Simulation summary

## rearranged form of α-cristobalite SiO2(101) with NH2, after replacing 0.6 NH2 per nm² by Cl, reaction NH2(surface) + 1/2 Cl2(g) → Cl(surface) + 1/2 N2(g) + H2(g), 1.63 nm² cell
HSE06//r2SCAN+rVV10 results
remark: not checked against measurements; the surface is metastable, as it has a lower form
integral reaction energy at this coverage, averaged from zero coverage: -0.13 eV

## H-covered Cu(100) at a coverage of 11.8 H atoms/nm², starting from the clean surface, reaction H(g) → H(surface), 1.01 nm² cell
r2SCAN+rVV10 results
remark: this method missed its lab check
integral reaction energy at this coverage, averaged from zero coverage: -2.57 eV

## hydroxylated (001)-oriented monoclinic HfO₂ with 7.6 bridging OH nm⁻², plus 1.9 adsorbed HF nm⁻², reaction HF(g) → HF(surface, split or whole), 1.05 nm² cell
r2SCAN+rVV10 results
remark: not checked against measurements
integral reaction energy at this coverage, averaged from zero coverage: -1.79 eV
average reaction energy from 0.9 per nm² to this coverage: -1.90 eV

## previously adsorbate-free (101̄0) face of AlN loaded with 9.7 HCl per square nanometer, reaction HCl(g) → HCl(surface, split or whole), 0.93 nm² cell
RPA@PBEsol//r2SCAN+rVV10 results
remark: not checked against measurements; a rebuilt layer, which a real surface needn't reach
integral reaction energy at this coverage, averaged from zero coverage: -2.13 eV

## (010) surface of NiSi (indexed in Pnma with b as the shortest axis), initially clean, following adsorption of 3.5 iodine atoms per nm², reaction HI(g) → I(surface) + 1/2 H2(g), 1.13 nm² cell
rev-vdW-DF2//r2SCAN+rVV10 results
remark: not checked against measurements; a rebuilt layer, which a real surface needn't reach; the starting surface has a lower form
integral reaction energy at this coverage, averaged from zero coverage: -1.53 eV

## initially bare Mo(110), after adsorbing 3.6 H per nm², reaction 1/2 H2(g) → H(surface), 0.84 nm² cell
RPBE//r2SCAN+rVV10 results
remark: r2SCAN+rVV10 missed its lab check
integral reaction energy at this coverage, averaged from zero coverage: -0.59 eV
average reaction energy from 1.2 per nm² to this coverage: -0.59 eV

## hydroxylated MgO(111) with 1.1 of its 13.1 bridging OH groups per nm² replaced by Cl, reaction OH(surface) + 1/2 Cl2(g) → Cl(surface) + 1/2 O2(g) + 1/2 H2(g), 0.92 nm² cell
rev-vdW-DF2//r2SCAN+rVV10 results
remark: not checked against measurements
integral reaction energy at this coverage, averaged from zero coverage: 1.21 eV

## NH₂/NH-bearing a-Si₃N₄ in a rearranged geometry after 3.4 NH₂ → F substitutions per nm², reaction NH2(surface) + 1/2 F2(g) → F(surface) + 1/2 N2(g) + H2(g), 1.16 nm² cell
HSE06//r2SCAN+rVV10 results
remark: not checked against measurements; its edge-sharing tetrahedra may be unusually reactive; one patch of a glass that a learned potential made
integral reaction energy at this coverage, averaged from zero coverage: -2.70 eV

## Si(100)-(2×1), with one H on each dimer atom, after replacing 0.8 H per nm² by F, reaction H(surface) + HF(g) → F(surface) + H2(g), 1.18 nm² cell
r2SCAN+rVV10 results
remark: this method missed its lab check on metals
integral reaction energy at this coverage, averaged from zero coverage: -1.02 eV

## initially bare Al(111), after adsorbing 7.3 Br per nm², reaction 1/2 Br2(g) → Br(surface), 0.83 nm² cell
rev-vdW-DF2//r2SCAN+rVV10 results
remark: r2SCAN+rVV10 missed its lab check; a rebuilt layer, which a real surface needn't reach
integral reaction energy at this coverage, averaged from zero coverage: -1.78 eV
average reaction energy from 4.8 per nm² to this coverage: -1.74 eV

## initially bare Ru(0001), after adsorbing 5.3 H per nm², reaction 1/2 H2(g) → H(surface), 0.76 nm² cell
r2SCAN+rVV10 results
remark: this method missed its lab check
integral reaction energy at this coverage, averaged from zero coverage: -0.71 eV
average reaction energy from 4.0 per nm² to this coverage: -0.68 eV

## initially bare Si0.5Ge0.5(100), with buckled dimers (p(2×2)), after adsorbing 6.5 F per nm², reaction F(g) → F(surface), 1.23 nm² cell
r2SCAN+rVV10 results
remark: this method missed its lab check on metals; a rebuilt layer, which a real surface needn't reach; one random arrangement of the alloy
integral reaction energy at this coverage, averaged from zero coverage: -5.36 eV

## initially bare amorphous Al2O3, after replacing 2.7 O per nm² by 2 Cl each, reaction O(surface) + Cl2(g) → 2 Cl(surface) + 1/2 O2(g), 1.11 nm² cell
rev-vdW-DF2//r2SCAN+rVV10 results
remark: not checked against measurements; a rebuilt layer, which a real surface needn't reach; one patch of a glass that a learned potential made
integral reaction energy at this coverage, averaged from zero coverage: -0.70 eV

## RuAl(110) + 23.9 O/nm² (adsorbed on the bare surface), reaction 1/2 O2(g) → O(surface), 1.00 nm² cell
r2SCAN+rVV10 results
remark: this method missed its lab check; a rebuilt layer, which a real surface needn't reach; r2SCAN+rVV10's magnetism here may be an artefact
integral reaction energy at this coverage, averaged from zero coverage: -3.93 eV
average reaction energy from 16.0 per nm² to this coverage: -3.79 eV

## hydroxylated bixbyite In₂O₃(111) (3.4 bridging OH/nm²) after adsorption of 4.5 HCl/nm², reaction HCl(g) → HCl(surface, split or whole), 1.78 nm² cell
RPBE//r2SCAN+rVV10 results
remark: not checked against measurements; a rebuilt layer, which a real surface needn't reach
integral reaction energy at this coverage, averaged from zero coverage: -0.83 eV
average reaction energy from 3.4 per nm² to this coverage: -0.48 eV

## 1L-MoS₂ after S → O exchange of 2.9 S per nm², reaction S(surface) + 1/2 O2(g) → O(surface) + 1/2 S2(g), 1.40 nm² cell
RPBE//r2SCAN+rVV10 results
remark: not checked against measurements
integral reaction energy at this coverage, averaged from zero coverage: -0.64 eV